Simulation summary

At the HSE06 on r2SCAN geometries level, a Ga atom (bonded to 6 O; 3.65 Å from the defect) at interstitial H (charge +1; as a hydroxyl; nearest metals Ga at 2.5 Å, Ga at 2.5 Å, Ga at 2.8 Å, Ga at 2.8 Å and In at 3.0 Å) in amorphous In-Ga-Zn-O (In:Ga:Zn = 1:4:1) (remark: such values missed their lab check; a learned potential made the glass; the sign means little, as η is near 1) shows a ⁷¹Ga quadrupole coupling C_Q (eQV_zz/h) of -23.9 MHz.
According to HSE06 on r2SCAN geometries, a Ga atom (bonded to 4 O; 3.23 Å from the defect) at interstitial H (charge +1; as a hydroxyl; nearest metals Ga at 2.5 Å, In at 2.6 Å, In at 2.7 Å, Ga at 2.9 Å and Zn at 3.0 Å) in amorphous In-Ga-Zn-O (In:Ga:Zn = 1:1:2) (remark: such values missed their lab check; a learned potential made the glass) has a ⁷¹Ga quadrupole coupling C_Q (eQV_zz/h) of 11.3 MHz.
According to r2SCAN, a Ga atom (bonded to 5 O; 3.30 Å from the defect) at an O vacancy holding one H (charge +1; as H on metal; the missing O was bonded to 2 Ga and 1 Zn; nearest metals Ga at 1.7 Å, Zn at 2.0 Å, Ga at 2.5 Å, Zn at 2.9 Å and Ga at 3.1 Å) in amorphous Ga-Zn oxide (Ga:Zn = 2:1) (remark: such values missed their lab check; a learned potential made the glass; includes a lasting rearrangement of the glass) has a ⁷¹Ga quadrupole coupling C_Q (eQV_zz/h) of 17.4 MHz and an EFG asymmetry parameter η of 0.28.
At the LAK on r2SCAN geometries level, a Ga atom (bonded to 5 O at 1.79 to 2.13 Å) in a-Ga<sub>2</sub>O<sub>3</sub> (defect-free, melt-quenched sample 7) (remark: such values missed their lab check; a learned potential made the glass) shows a ⁷¹Ga quadrupole coupling C_Q (eQV_zz/h) of -33.0 MHz.
At the LAK on r2SCAN geometries level, a Ga atom (bonded to 4 O at 1.82 to 1.88 Å) (the 2nd highest in coupling of 3 such) in Ga-Zn-O in the amorphous phase (Ga:Zn at. ratio 1:1) (defect-free, melt-quenched sample 5) (remark: such values missed their lab check; a learned potential made the glass) shows a ⁷¹Ga quadrupole coupling C_Q (eQV_zz/h) of 8.2 MHz.
According to LAK on r2SCAN geometries, a Ga atom (with a share of the trapped electrons; neighbours O at 1.87, 1.91 and 1.94 Å; nearest metal Ga at 2.47 Å; 1.45 Å from the defect) at an O vacancy (charge 0; the missing O was bonded to 3 Ga; nearest metals Ga at 1.4 Å, Ga at 1.7 Å, Ga at 2.1 Å, Ga at 3.1 Å and Ga at 3.6 Å) in In-Ga-O in the amorphous phase (In:Ga at. ratio 1:5) (remark: such values missed their lab check; a learned potential made the glass) has a ⁷¹Ga quadrupole coupling C_Q (eQV_zz/h) of -21.9 MHz and an EFG asymmetry parameter η of 0.81.
At the r2SCAN level, a Ga atom (bonded to 4 O; 3.05 Å from the defect) at an O vacancy with one H 4.4 Å away (charge +1; as H on metal; the missing O was bonded to 1 In and 2 Ga; the metals nearest to the vacant site are Ga at 2.1 Å, Ga at 2.5 Å, In at 2.7 Å, In at 3.1 Å and Ga at 3.2 Å) in In-Ga-O in the amorphous phase (In:Ga at. ratio 2:1) (remark: such values missed their lab check; a learned potential made the glass) shows a ⁷¹Ga quadrupole coupling C_Q (eQV_zz/h) of -7.5 MHz and an EFG asymmetry parameter η of 0.56.
At the r2SCAN level, a Ga atom (neighbours O at 1.83, 1.84 and 1.85 Å; H at 1.52 Å; nearest metal Ga at 2.97 Å; 1.52 Å from the defect) at an O vacancy with one H 3.1 Å away (charge -1; as H on metal; the missing O was bonded to 1 In, 2 Ga and 1 Zn; the metals nearest to the vacant site are Zn at 1.6 Å, In at 2.0 Å, Ga at 2.3 Å, In at 3.2 Å and Ga at 3.4 Å) in amorphous InGaZnO4 of low density (5.24 g/cm³) (remark: such values missed their lab check; a learned potential made the glass; it may ionize in a larger cell; metals trap two of the electrons, and in HSE06 such forms are almost never as stable as charge +1) shows a ⁷¹Ga quadrupole coupling C_Q (eQV_zz/h) of -21.6 MHz and an EFG asymmetry parameter η of 0.56.